Computed values

[vdW-DF-cx+U] CdZnTe2 (R3m), -2% biaxial strain in the (0001) plane: calculated electronic band gap = 0.8 eV
[HSE12s] SrFeCr2O8 (P-3m1, #164), +2% uniaxial strain along [11-20]: calculated electronic band gap = 0.0 eV
[LDA] TaNbSe5 (P4/nmm, #129): calculated electronic band gap = 0.0 eV
[DD-r²SCANH] ScInBr6 (Fm-3m, #225): calculated electronic band gap = 2.8 eV
[MS-PBEl] PuPd3C (Pm-3m, #221): calculated electronic band gap = 0.0 eV
[AM05] GeSiCSn (I212121), -1% uniaxial strain along [010]: calculated electronic band gap = 0.3 eV
[r2SCAN] Zr4NiGaN2 (P-6m2), -1.5% biaxial strain in the (0001) plane: calculated electronic band gap = 0.0 eV
[BEEF-vdW] niobium gallium carbide MAX phase, -1% uniaxial strain along [0001]: calculated electronic band gap = 0.0 eV